Simulation summary

Cr2P in P-62m, (0001) surface, ending in Cr3P2 over Cr3P; r2SCAN; work function Φ 4.18 eV
L12 YPd3 in Pm-3m, (110) surface, ending in half a plane of Pd over YPd; r2SCAN; isotropic part of the surface stress tensor (positive for tension) 1.1 N/m
GeSnS (Ge fraction 0.625) in Pnma, random substitutional alloy; HSE06; computed band gap 1.55 eV
BaLi4 (10-10) in P63/mmc, top layer 2 Ba, then 4 Li; r2SCAN; displacement of surface barium atoms away from the middle of the slab -0.17 Å
Lu3Ga5O12 garnet, zirconium on the lutetium site (ZrLu), in the growth limit that most favours this defect; r²SCAN with HSE06 band edges (remark: further charges may be stable); defect formation energy at the valence band maximum (q = +1) -3.08 eV; defect formation energy at the valence band maximum (q = 0) 1.37 eV
half-Heusler ZrNiSn in F-43m, Zr vacancy; r²SCAN with HSE06 band edges (remark: further charges may be stable); (−/0) thermodynamic transition level above the valence band edge 0.15 eV; (−/0) thermodynamic transition level below the conduction band edge 0.43 eV; (2−/−) thermodynamic transition level above the valence band edge 0.53 eV; (2−/−) thermodynamic transition level below the conduction band edge 0.05 eV
CuSe3ThTl in Cmcm, selenium vacancy (VSe), 8f (0, 0.37, 0.57); r²SCAN+rVV10 with HSE06 band edges (remark: further charges may be stable); (+/2+) thermodynamic transition level above the valence band edge 0.96 eV; (+/2+) thermodynamic transition level below the conduction band edge 1.30 eV; (0/+) thermodynamic transition level above the valence band edge 1.18 eV; (0/+) thermodynamic transition level below the conduction band edge 1.08 eV; (2−/0) thermodynamic transition level above the valence band edge 2.04 eV; (2−/0) thermodynamic transition level below the conduction band edge 0.22 eV
chalcopyrite AsGa2Sb (110), top layer Ga, then SbAs; r²SCAN+rVV10; isotropic part of the surface stress tensor (positive for tension) 0.6 N/m
Cl8Ge2MgPb in P-1; r²SCAN+rVV10; monolayer EA 3.02 eV; monolayer thickness between outermost atomic centers 5.55 Å; basal spacing of the crystal 6.81 Å; shortest interlayer contact distance d_min 3.02 Å
BaRh2Si9 in C2/c, Rh vacancy, site 4e at 0 0.57 0.25; HSE06 (remark: further charges may be stable); (−/0) thermodynamic transition level above the valence band edge 0.25 eV; (−/0) thermodynamic transition level below the conduction band edge 0.09 eV
potassium hexafluoroarsenate (10-10) in R-3m, top layer F (out of 3 F), then 2 F (out of 3 F) and KAs; r2SCAN; displacement of surface fluorine atoms away from the middle of the slab 0.01 Å
Al2MoO6 in P42/mnm, magnesium on the aluminum site (MgAl); r²SCAN with HSE06 band edges (remark: further charges may be stable); number of unpaired electrons in the 0 charge state 1; number of unpaired electrons in the -1 charge state 0.00
Ba4O15Sn5Sr (100) in P4/mmm, top layer Sn5O10, then Ba4SrO5, from the bulk band edges; r2SCAN; VBM depth below vacuum 5.87 eV
TaNbON (Ta fraction 0.75) in P21/c, random substitutional alloy; HSE06; E_c(Γ) − E_VBM 3.18 eV
Gd2O11Ti4 (10-1) in C2/c, top layer O, then O and Gd; r2SCAN; surface energy per unit area 0.89 J m-2
O8P2SrV (001) in C2/m, top layer half a layer of Sr, then O, from the bulk band edges; HSE06; VBM depth below vacuum 5.42 eV